Simulation summary

| crystal | space group | system | method | remark | result |
|---|---|---|---|---|---|
| orthorhombic SnGe₃Si₆ | Imm2 | biaxial ε∥ = +3%, (100) plane | LDA | without LO-TO splitting | highest zone-center phonon 462 cm-1 |
| tetragonal Ag₂AuIn | P4/mmm | - | MACE-MPA-0 (machine-learned potential) | - | lowest optical phonon at the zone centre (negative if imaginary) 61.67 cm⁻¹ |
| monoclinic Ag₂CdSiSeTe₃ | Cm | biaxial ε∥ = -2.4%, (100) plane | r2SCAN | - | calculated smallest direct gap 0.757 eV |
| tetragonal K₂LiIrCl₆ | I4/m | - | r2SCAN | doubtful | electron effective mass 1.23 m_e |
| orthorhombic Y₂RuPdZn | Imm2 | using the Y₂RuNiZn cell parameters | TM | - | density of states within about 0.2 eV of the Fermi level 0.569 states/eV per atom |
| rhombohedral ZnAlSbTe | R3m | - | HSE06 | - | calculated band gap 2.0 eV |
| monoclinic SrPbLaTaO₆ | Cm | - | PBEsol | - | volume 15 Å³/atom |
| tetragonal AuAg₂Zn | P4/mmm | - | PET-OMat-S (machine-learned potential) | - | bulk modulus 99 GPa |